DFT results

DFT (PBEsol) predicts that a neutral Te-on-Sb antisite in a sheet of ScGeSbTe4 (simulation box of 28 atoms) has a distance between the outermost atomic planes of 10.75 Å, a mean radial shift ⟨Δr⟩ of the defect's first neighbours (negative if inward) of 0.082 Å and a greatest distance moved by any host atom of 1.415 Å. DFT (PBE) predicts that I substituting for Se (site 3 of 3) in a sheet of W2MoS3Se3 (doped with 11.1% iodine) has a distance between the outermost atomic planes of 3.891 Å, an average distance from the impurity site to the 3 nearest atoms of 2.887 Å and a relative change in area per atom of 0.753 %. DFT (PBEsol) predicts that Sb substituting for Ge in a sheet of GeS (doped with 5.56% antimony) has a distance between the outermost atomic planes of 2.570 Å, an average distance from the impurity site to the 3 nearest atoms of 2.593 Å and a relative change in area per atom of 1.486 %. DFT (r2SCAN) predicts that a neutral W-on-Se antisite in a sheet of WSeTe (simulation box of 36 atoms) has a distance between the outermost atomic planes of 3.541 Å, a mean radial shift ⟨Δr⟩ of the defect's first neighbours (negative if inward) of 0.102 Å and a greatest distance moved by any host atom of 0.129 Å. PBE+D3(BJ) gives an ultrathin sheet of VOCl (space group Pmmn) (layer count 2) (remark: doubtful: differences from other cells or methods may come from unequal k-meshes, smearings or other settings) a distance between the outermost atomic planes of 13.06 Å and an average interlayer distance d of 7.864 Å. DFT (PBEsol) predicts that As substituting for Te (site 3 of 3) in a sheet of Al2TeSe (11.1% As) has a distance between the outermost atomic planes of 5.286 Å, an average distance from the impurity site to the 3 nearest atoms of 2.415 Å and a relative change in area per atom of 0.078 %. DFT (PBEsol) gives a neutral vacant Sn site (site 1 of 2) in a sheet of Sn3PbO4 (simulation box of 32 atoms) a distance between the outermost atomic planes of 2.843 Å, a mean radial shift ⟨Δr⟩ of the defect's first neighbours (negative if inward) of 0.344 Å and a greatest distance moved by any host atom of 0.365 Å. DFT (PBE) predicts that a neutral Te-on-S antisite (3-fold site) in a sheet of GeSb2S2Te2 (simulation box of 28 atoms) has a distance between the outermost atomic planes of 10.91 Å, a mean radial shift ⟨Δr⟩ of the defect's first neighbours (negative if inward) of 0.129 Å and a greatest distance moved by any host atom of 0.424 Å. DFT (PBEsol) predicts that a neutral vacant Te site (next to 2 La and 4 Te) in a sheet of LaYTe6 (simulation box of 32 atoms) has a distance between the outermost atomic planes of 9.278 Å, a mean radial shift ⟨Δr⟩ of the defect's first neighbours (negative if inward) of 0.000 Å and a greatest distance moved by any host atom of 0.055 Å. DFT (PBE) gives Si substituting for Bi in a sheet of BiTeI (with 14.3% silicon and +0.75% equibiaxial strain in the sheet plane) a distance between the outermost atomic planes of 3.705 Å, an average distance from the impurity site to the 6 nearest atoms of 2.950 Å and a relative change in area per atom of 0.000 %. DFT (PBEsol) predicts that a neutral Te-on-Sn antisite in a sheet of SnSb2Te4 (simulation box of 28 atoms) has a distance between the outermost atomic planes of 11.12 Å, a mean radial shift ⟨Δr⟩ of the defect's first neighbours (negative if inward) of 0.037 Å and a greatest distance moved by any host atom of 0.245 Å. DFT (PBEsol) predicts that a (001) film of Cu3Al2 (about 10 Å thick ({103} on the underlying tetragonal axes), with Co for the outermost Al) (remark: doubtful) has a distance between the outermost atomic planes of 8.095 Å. DFT (PBEsol) predicts that a neutral vacant Se site (next to 4 In and 2 Sb) in a sheet of InSbSe3 (simulation box of 20 atoms) has a distance between the outermost atomic planes of 6.662 Å, a mean radial shift ⟨Δr⟩ of the defect's first neighbours (negative if inward) of 0.011 Å and a greatest distance moved by any host atom of 0.410 Å. DFT (PBE) predicts that a neutral vacant S site in a sheet of MoS2 (-2.4% in-plane biaxial strain, 36-atom supercell) has a distance between the outermost atomic planes of 3.292 Å, a mean radial shift ⟨Δr⟩ of the defect's first neighbours (negative if inward) of -0.003 Å and a greatest distance moved by any host atom of 0.090 Å. DFT (PBEsol) gives Ta substituting for Mo in a sheet of MoO3 (doped with 25% tantalum) a distance between the outermost atomic planes of 6.346 Å, an average distance from the impurity site to the 5 nearest atoms of 1.945 Å and a relative change in area per atom of 1.383 %. DFT (PBE) gives P substituting for S in a sheet of MoSSe (doped with 8.33% phosphorus) a distance between the outermost atomic planes of 3.378 Å, an average distance from the impurity site to the 3 nearest atoms of 2.397 Å and a relative change in area per atom of 0.571 %.